{"formula": "tin manganese telluride Sn2MnTe4", "sg": "#12", "case": "(100) facet, slab thickness = 6.8 Å", "xc": "HSE06 hybrid DFT", "remark": "doubtful: it includes the strain energy of another functional's geometry", "surface energy [J/m2]": 0.2}